crystal & system & method & remark & gas-phase ΔE$_{el}$ part of the activation Gibbs energy at 25 °C [kJ mol⁻¹] & implicit solvation contribution to the free energy barrier at 25 °C [kJ mol⁻¹] & ZPE part of the Gibbs barrier (25 °C) [kJ mol⁻¹] & ΔH$_{therm}$ contribution to ΔG‡(25 °C) [kJ mol⁻¹] & entropy term (-TΔS) of the free energy barrier at 25 °C [kJ mol⁻¹] \\
\hline
the aqueous cleavage of the Ge-H bond of Ge(GeH3)(OH)2-H (a cluster model of germanium) by F⁻ & 3 further explicit waters, etchant at 1 mol/L, associative path & ωB97M-V/SMD//B3LYP-D4 & this method missed its lab check; ωB97M-V's barriers for Ge and SiGe are far above those from measured etch rates & 18.3 & 73.7 & -5.7 & -4.3 & 64.2 \\
breaking of the Ga-P bond in a cluster model of GaP, Ga(OH)$_2$(H$_2$O)-PH$_2$, on reaction with HF in the aqueous phase & 3 further explicit waters, etchant at 1 mol/L, a path on which the metal first binds the new group & ωB97M-V/SMD//B3LYP-D4 & this method missed its lab check; the metal has fewer neighbors than in many solids, so may react far more easily than its film; the metal may hold too few waters; ωB97M-V's barriers on metals are below measured ones & 97.2 & -18.0 & -9.9 & -3.8 & 10.2 \\
OH⁻-induced Si–O bond scission in Si(CH$_3$)$_3$–OSiH$_3$ (low-k OSG cluster model) in aqueous solution & 3 further explicit waters, etchant at 1 mol/L, associative path & ωB97M-V/SMD//B3LYP-D4 & this method missed its lab check & -57.9 & 61.4 & 11.1 & -2.8 & 59.4 \\
the aqueous cleavage of the Si-N bond of SiH(NH2)2-NHSiH3 (a cluster model of hydrogen-rich nitride or polysilazane) by HF2⁻ & 3 further explicit waters, etchant at 1 mol/L, associative path & ωB97M-V/SMD//B3LYP-D4 & this method missed its lab check; probably overstates the barrier, as another protonated group would leave first; ωB97M-V's Si-N barriers are far below those from measured etch rates & 96.2 & -30.8 & -2.4 & -4.5 & 8.2 \\
the aqueous cleavage of the Zn-O bond of Zn(OH)(H2O)2-OIn(OH)2(H2O) (a cluster model of an oxide of In, Ga, Zn or Sn, such as IGZO or ITO) by HF & 3 further explicit waters, etchant at 1 mol/L, a path on which the metal first binds the new group & ωB97M-V/SMD//B3LYP-D4 & this method missed its lab check; the metal has fewer neighbors than in many solids, so may react far more easily than its film; the metal may hold too few waters; ωB97M-V's barriers on metals are below measured ones; forms with a further bridge, which can be much lower, were left out & 44.2 & -8.9 & -1.8 & -2.1 & 4.1 \\
reaction of the OH⁻ anion with GeH(OH)$_2$–SiH$_3$ (model compound for SiGe) that cleaves the Ge–Si linkage in water & 3 further explicit waters, etchant at 1 mol/L, associative path & ωB97M-V/SMD//B3LYP-D4 & this method missed its lab check; ωB97M-V's barriers for Ge and SiGe are far above those from measured etch rates & -87.9 & 98.4 & 13.3 & -2.6 & 57.9 \\
aqueous cleavage of the Si-O bond of Si(OH)2(O⁻)-OSiH3 (a cluster model of SiO2 in an alkali) by HF2⁻ & 3 further explicit waters, etchant at 1 mol/L, associative path & ωB97M-V/SMD//B3LYP-D4 & this method missed its lab check; continuum solvation is poor at so high a charge & 16.9 & 32.9 & 1.4 & -2.6 & 7.8 \\
the aqueous cleavage of the Si-O bond of Si(OSiH3)3-OSiH3 (a cluster model of SiO2) by water (helped by H3PO4) & 3 further explicit waters, etchant at 1 mol/L, direct path with no adduct & ωB97M-V/SMD//B3LYP-D4 & this method missed its lab check & 6.2 & 27.6 & -3.1 & -6.1 & 74.6 \\
breaking of the Ge-Si bond in a cluster model of SiGe, Ge(GeH$_3$)(SiH$_3$)(OH)-SiH$_3$, on reaction with HF in the aqueous phase & 3 further explicit waters, etchant at 1 mol/L, direct path with no adduct & ωB97M-V/SMD//B3LYP-D4 & this method missed its lab check; ωB97M-V's barriers for Ge and SiGe are far above those from measured etch rates & 128.7 & -20.0 & -6.7 & 0.3 & 51.8 \\
the aqueous cleavage of the Si-O bond of SiF3-OB(OH)2 (a cluster model of borosilicate glass) by F⁻ & 3 further explicit waters, etchant at 1 mol/L, associative path & ωB97M-V/SMD//B3LYP-D4 & this method missed its lab check & 133.8 & -99.2 & -6.9 & -8.4 & 18.6 \\
aqueous-phase H$_2$O$_2$ oxidation of the Ge-Ge bond in a GeH(GeH$_3$)(SiH$_3$)-GeH$_3$ cluster representing SiGe & 3 further explicit waters, etchant at 1 mol/L, one-step oxidation & ωB97M-V/SMD//B3LYP-D4 & this method missed its lab check; B3LYP-D4 and ωB97M-V disagree, so the saddle may be misplaced; probably too high, as this functional overestimates saddles with a long O-O bond; ωB97M-V's barriers for Ge and SiGe are far above those from measured etch rates & 81.8 & 49.5 & -1.9 & 0.6 & 53.0 \\
breaking of the Ga-P bond in a cluster model of GaP, GaCl$_2$(H$_2$O)-PH$_2$, on reaction with HCl in the aqueous phase & 3 further explicit waters, etchant at 1 mol/L, its parts already together, a path on which the metal first binds the new group & ωB97M-V/SMD//B3LYP-D4 & this method missed its lab check; the metal has fewer neighbors than in many solids, so may react far more easily than its film; the metal may hold too few waters; ωB97M-V's barriers on metals are below measured ones & -87.6 & 82.2 & -6.0 & 1.7 & 48.7 \\
aqueous cleavage of the Si-O bond of Si(CH3)-O at a corner of the cage Si4O6, whose other corners bear H (a cluster model of a low-k organosilicate) by HF & 3 further explicit waters, etchant at 1 mol/L, associative path & ωB97M-V/SMD//B3LYP-D4 & this method missed its lab check & 5.0 & -1.8 & 3.0 & 0.4 & 51.9 \\
aqueous cleavage of the Sn-O bond of Sn(CH3)(OH)2-OSn(OH)2CH3 (a cluster model of a tin-oxo resist) by HO2⁻ (keeping its O-O bond) & 3 further explicit waters, etchant at 1 mol/L, a path on which the metal first binds the new group & ωB97M-V/SMD//B3LYP-D4 & this method missed its lab check; rough, as its top isn't a saddle; the metal has fewer neighbors than in many solids, so may react far more easily than its film; the metal may hold too few waters; ωB97M-V's barriers on metals are below measured ones; forms with a further bridge, which can be much lower, were left out & 57.9 & -15.3 & -4.5 & -0.7 & -0.4 \\
the aqueous cleavage of the Si-O bond of Si(OH)3-OPO(OH)2 (a cluster model of phosphosilicate glass) by water & 3 further explicit waters, in pure water, associative path & ωB97M-V/SMD//B3LYP-D4 & this method missed its lab check & 58.2 & -10.4 & -3.5 & -2.8 & 5.2 \\
breaking of the Si-O bond in a cluster model of SiO$_2$, Si(OSiH$_3$)F$_2$-OSiH$_3$, on reaction with HF in the aqueous phase & 1 further explicit water, etchant at 1 mol/L, associative path & ωB97M-V/SMD//B3LYP-D4 & this method missed its lab check & 8.7 & -15.6 & 7.6 & -2.4 & 51.4 \\
aqueous cleavage of the Si-Cl bond of Si(OSiH3)3-Cl (a cluster model of SiO2 with leftover Cl) by water (helped by HF) & 3 further explicit waters, etchant at 1 mol/L, associative path & ωB97M-V/SMD//B3LYP-D4 & this method missed its lab check & -7.6 & -12.2 & 11.2 & -1.5 & 64.1 \\
breaking of the Sn-O bond in a cluster model of SnO$_2$, Sn(OH)$_3$-OSn(OH)$_3$, on reaction with HF in the aqueous phase & 3 further explicit waters, etchant at 1 mol/L, a path on which the metal first binds the new group & ωB97M-V/SMD//B3LYP-D4 & this method missed its lab check; the metal has fewer neighbors than in many solids, so may react far more easily than its film; the metal may hold too few waters; ωB97M-V's barriers on metals are below measured ones; forms with a further bridge, which can be much lower, were left out & 20.1 & 26.6 & -0.1 & -2.5 & 4.8 \\
GeH$_3$-SiH$_3$ + HO$_2$⁻ reaction in aqueous solution (Ge–Si bond oxidation, SiGe cluster model) & 3 further explicit waters, etchant at 1 mol/L, multistep oxidation & ωB97M-V/SMD//B3LYP-D4 & this method missed its lab check; ωB97M-V's barriers for Ge and SiGe are far above those from measured etch rates & -64.2 & 65.0 & 2.7 & 1.8 & 41.8 \\
breaking of the In-N bond in a cluster model of InN, In(OH)$_2$(H$_2$O)-NH$_2$, on reaction with H$_3$PO$_4$ in the aqueous phase & 3 further explicit waters, etchant at 1 mol/L, a path on which the metal first binds the new group & ωB97M-V/SMD//B3LYP-D4 & this method missed its lab check; the metal has fewer neighbors than in many solids, so may react far more easily than its film; the metal may hold too few waters; ωB97M-V's barriers on metals are below measured ones & 52.8 & 9.6 & -1.4 & -1.8 & 3.5 \\
the aqueous oxidation of the Ge-H bond of GeH3-H by peracetic acid & 3 further explicit waters, etchant at 1 mol/L, one-step oxidation & ωB97M-V/SMD//B3LYP-D4 & this method missed its lab check; B3LYP-D4 and ωB97M-V disagree, so the saddle may be misplaced; probably too high, as this functional overestimates saddles with a long O-O bond; ωB97M-V's barriers for Ge and SiGe are far above those from measured etch rates & 114.0 & -11.7 & -4.7 & 2.1 & 36.3 \\
Si–H bond rupture in aqueous medium with F⁻ as the etching species (SiGe represented by the cluster Si(GeH$_3$)$_3$–H) & 3 further explicit waters, etchant at 1 mol/L, associative path & ωB97M-V/SMD//B3LYP-D4 & this method missed its lab check & 5.0 & 67.4 & -1.4 & -1.4 & 59.0 \\
HF$_2$⁻-induced Si–O bond scission in Si(CH$_3$)$_2$(OH)–OSiH$_3$ (low-k OSG cluster model) in aqueous solution & 3 further explicit waters, etchant at 1 mol/L, associative path & ωB97M-V/SMD//B3LYP-D4 & this method missed its lab check & -54.8 & 63.2 & 9.5 & -0.1 & 52.1 \\
oxidative reaction of CH3C(O)OOH with the Si–Si linkage of the silicon model cluster Si(SiH$_3$)$_2$(OH)–SiH$_3$ in aqueous medium & 3 further explicit waters, etchant at 1 mol/L, multistep oxidation & ωB97M-V/SMD//B3LYP-D4 & this method missed its lab check & 21.4 & 2.2 & 4.4 & -2.8 & 62.0 \\